First-principles data

Ca2 Cd1 O3 in Immm by r²SCAN+D3(BJ) => volume 13.3 Å³ per atom
carbon diselenide in Cmce, pressure: 1.5 GPa by r²SCAN+rVV10 => volume 24.9 Å³ per atom
Co5 Ga3 in Cmmm by PBEsol => volume 11.4 Å³ per atom
Cu5 La1 in F-43m by HSE06 => volume 15.8 Å³ per atom